Crystal & Case & Method & Remark & Result \\
\hline
amorphous Si$_{3}$N$_{4}$ with surface densities of 4.3 NH$_{2}$ and 4.3 NH per nm² & reaction N-[C2H6ClSi]* + Hf(NMe2)4 → N-Hf(NMe2)3* + [C2H6ClSi]NMe2 (Hf(NMe2)4 = tetrakis(dimethylamido)hafnium) at a full inhibitor layer of dichlorodimethylsilane (bound by SiMe2Cl2 + H* → SiC2H6Cl* + HCl; 2.6 per nm²), less one molecule per cell,, 1.16 nm² of surface per supercell & r2SCAN+rVV10 & an unconfirmed saddle; one patch of a glass that a learned potential made; the slab has a lower form & shorter active Si-N distance in the transition state 1.83 Å; TS Si···N distance, longer reacting contact 2.43 Å; shorter active Hf-N distance in the transition state 2.27 Å; TS Hf···N distance, longer reacting contact 2.87 Å \\
O substituting for one Sc atom at a depth of 0.2 Å in Al/Sc-terminated Al$_{3}$Sc(111) & O displaced from the lattice site after relaxation & BEEF-vdW on rescaled rev-vdW-DF2 geometries & the same calculation in rev-vdW-DF2 missed its lab check on pure metals; metastable, as a structure with a displaced host atom lies lower & ΔE for host + H$_{2}$O(g) → host with O replacing one Sc + H$_{2}$(g) + Sc(s) 0.60 eV; ΔE$_{seg}$ (this site minus the equivalent site at 4.9 Å depth) -1.32 eV \\
amorphous HfO$_{2}$ with 6.7 OH/nm² & MoO2Cl2 adsorbed on a full inhibitor layer of (dimethylamino)trimethylsilane (bound by SiMe3(NMe2) + H* → SiC3H9* + C2H7N; 2.5 per nm²), less one molecule per cell,, supercell area 1.19 nm², p$_{gas}$ = 10 Pa & transition-state theory on optB88-vdW//r2SCAN+rVV10 & not checked against measurements; one patch of a glass that a learned potential made; with estimated vibrations & base-10 logarithm of the equilibrium fractional coverage of the intact adsorbate at 400 °C, without reactions -3.7 \\
α-aluminum(III) oxide & chromium interstitial & hybrid DFT (HSE06) & a lower state may be missing; a further charge may be stable; this method missed its lab check & lower limit of the stable charge states 0.00 e \\
wurtzite ZnO alloyed with Be at 50% of the cation sites & fully relaxed Zn$_{24}$Be$_{24}$O$_{48}$ supercell, one special quasi-random structure & r2SCAN+rVV10 & not checked against measurements & open-circuit longitudinal sound velocity along the c axis 7.67 km s⁻¹ \\
wurtzite Zn0.67Mg0.33O with Se on 2.08% of the anion sites & stress-free, one quasi-random Zn32Mg16O47Se cell & DFT (PBEsol) & the same calculation in r2SCAN+rVV10 missed its lab check & high-frequency relative permittivity ε$_{∞}$ perpendicular to c 4.21; out-of-plane optical dielectric constant (parallel to c) 4.31 \\
amorphous In-Ga-Zn oxide (In:Ga:Zn = 1:3:6) & Ga atom (bonded to 4 O; to 5 O without the defect; 2.31 Å from the defect) at an O vacancy holding one H (charge +1; as H on metal; the missing O was bonded to 2 Ga and 1 Zn; nearest metals Ga at 1.8 Å, Zn at 2.3 Å, Ga at 2.3 Å, Zn at 3.1 Å and Ga at 3.1 Å) & LAK on r2SCAN geometries & such values missed their lab check; a learned potential made the glass & ⁷¹Ga C_Q 23.2 MHz \\
gas-phase dissociative ionization e⁻ + GaCl(OMe) → Ga(OMe) + Cl⁺ + 2 e⁻ & - & ωB97M-V//ωB97X-D3(BJ) & not checked against measurements & 0 K thermochemical limit for the reaction 15.06 eV \\
an extra Ru atom in organosilicate glass (SiCOH) with one methyl group to each Si & charge 0, mean over cells & PBEsol on r2SCAN geometries & not checked against measurements; the glass is a bond-switching model; a saddle is unconfirmed; a lower path may be missing; an electronic state is unsure & barrier to diffuse 10 Å from its lowest-energy site 3.27 eV \\
H$_{2}$O adsorbed on the clean Nb(110) surface & associative (non-dissociative) adsorption at 0.81 nm⁻² & r2SCAN+rVV10 & at best metastable, as a reacted form is lower in r2SCAN+rVV10 & sum of the net atomic Bader charges over the adsorbate -0.07 e; work function shift upon adsorption -0.59 eV \\
Si(111) with one H on each top Si atom & etch step (*Si)2SiF2 + HF(g) + NH3(g) → (*Si)SiF3 + *SiH + NH3(g) (HF breaking the Si-Si back bond, with NH3 as the proton's relay; once the site has reacted with 1 HF), periodic surface cell, 1.15 nm² in area & RPBE//r2SCAN+rVV10 & r2SCAN+rVV10 missed its lab check on barriers & E$_{act}$ relative to an intermediate state 0.81 eV; transition-state energy relative to the separated reactants 0.66 eV; reverse barrier from the adsorbed products 1.20 eV; overall barrier including desorption (largest rise from any state to a later one) 1.16 eV \\
Co solute at the Σ7(0001) twist GB in hcp Ru & on Ru sites, solute coverage 2.26 atoms/nm² & DFT (PBEsol) & the functionals differ on the solute's moment & magnetic moment of the Co impurity 0.64 μ_B \\
bare Mo(110) versus amorphous Si$_{3}$N$_{4}$ with surface densities of 4.3 nm⁻² NH$_{2}$ and 4.3 nm⁻² NH & initial uptake of MoCl5 after the inhibitor trimethoxy(phenyl)silane (100 Pa; a layer with a one-molecule gap in each cell wherever it stays), 10 Pa precursor partial pressure & transition-state theory on rev-vdW-DF2//r2SCAN+rVV10 (no better than guessing on published processes) & this method missed its lab check on sticking probabilities; first steps on ideal surfaces, not a film's selectivity; one patch of a glass that a learned potential made; the slab has a lower form; this approach missed its lab check on selectivity; uptake on Mo(110) may be too high; uptake on Si3N4 may be too high & log10(R_Mo(110)/R_Si$_{3}$N$_{4}$) for uptake at 250 °C 0.0; log10(R_Mo(110)/R_Si$_{3}$N$_{4}$) for uptake at 400 °C 0.5 \\
Mn at the Σ9 (221)[1-10] symmetric tilt grain boundary in fcc Cu & one solute atom per 0.77 nm² & DFT (r2SCAN) & not checked against measurements & solute energy at the most stable free-surface site on either side of the fracture, relative to substitutional solution in bulk Cu (negative = segregates) -0.16 eV \\
InGaZnO$_{4}$ in a low-density amorphous state at 5.53 g/cm³ & H atom (of a hydroxyl; nearest O at 0.974 and 2.03 Å; its O has Ga at 1.93 Å (which has 4 O), In at 2.22 Å (5 O)) at interstitial H (charge -1; as a hydroxyl; nearest metals In at 2.6 Å, Ga at 2.6 Å, Ga at 3.1 Å, In at 3.3 Å and Ga at 3.4 Å) & DFT (r2SCAN) & such values missed their lab check, which had only other elements; a learned potential made the glass; metals trap two of the electrons, and in HSE06 such forms are almost never as stable as charge +1 & NQCC C_Q for ²H 0.272 MHz; EFG tensor asymmetry 0.08 \\
the gas-phase reaction Pt(CH3)3Cp → Pt(CH3)3 + Cp & - & RPBE//PBE0-D3(BJ) & not checked against measurements & molar enthalpy of reaction at 298 K 211.5 kJ/mol \\
detachment of CO from surface-bound Co(CO), with both CO and Co staying adsorbed, on Co/Si-terminated CoSi$_{2}$(110) & - & optB88-vdW//rev-vdW-DF2 & the same calculation in rev-vdW-DF2 missed its lab check & forward barrier E$_{a}$,fwd, referenced to the adsorbed reactant 0.59 eV \\
amorphous In-Ga-Zn-O (In:Ga:Zn = 1:1:4) & Zn atom (bonded to 4 O at 1.91 to 2.23 Å), quenched structure 4, no defects & r2SCAN with semicore states & such values missed their lab check; a learned potential made the glass & C_Q(⁶⁷Zn) 30.4 MHz \\
unimolecular decomposition of PH$_{2}$Br(g) to PH$_{2}$(g) and Br(g) & - & CCSD(T)//ωB97X-D3(BJ) & not checked against measurements & BDE(0 K) 2.65 eV \\
gaseous CF3O & name: trifluoromethoxy radical & B2GP-PLYP-D3(BJ)//ωB97X-D3(BJ) & - & adiabatic electron affinity E$_{ea}$ 4.50 eV \\
interfacial Al in the Cu(111)/Ti-TiN(111) coincidence interface (Ti-terminated TiN) & area per solute 0.66 nm², supercell with 4:3 surface cells, rotation angle 30°, in-plane strains in TiN of -2.4% and -2.4% & DFT (r2SCAN) & not checked against measurements; an idealized interface, with no sites tried inside the TiN; the conductor would break within itself first & ΔE$_{seg}$^s, bulk Cu substitutional site → TiN fracture surface (negative if segregation is favored) 0.80 eV \\
hcp Ru(0001) with a thin melt-quenched Si$_{3}$N$_{4}$ overlayer & layer with 48 atoms nm⁻², mean of 2 structures, cell cross-section 101 Å² & DFT (r2SCAN) & a learned potential made the layer & mean length of the Ru–N bonds joining the added atoms to the substrate 2.06 Å; mean length of the Ru–Si bonds joining the added atoms to the substrate 2.66 Å \\
bare buckled-dimer Ge(100), p(2×2) cell, following hydrogen adsorption to 1.6 × 10¹⁴ cm⁻² & removal of one surface atom as GeH(g), periodic surface cell, 1.28 nm² in area & r2SCAN+rVV10 & not checked against measurements; an upper bound & removal energy at the easiest site found, with any ligands taken from the surface 5.34 eV \\
amorphous SiO$_{2}$ (OH/Si = 1/6, modeled as Si$_{36}$O$_{75}$H$_{6}$) & one H2O molecule, bottleneck of one cell, d(center–nearest atom) = 2.34 Å in the unperturbed host, guest–host d$_{min}$ = 2.34 Å for H···O & r2SCAN+rVV10 & not checked against measurements; the glass is a bond-switching model; a lower path may be missing & activation energy of permeability (peak of the lowest-barrier path across the glass, gas-phase reference) -0.24 eV; overall diffusion barrier along the optimal minimum-energy path (MEP) through the glass, referenced to the lowest-energy site 0.56 eV; zero-point energy correction to the permeation barrier 0.08 eV \\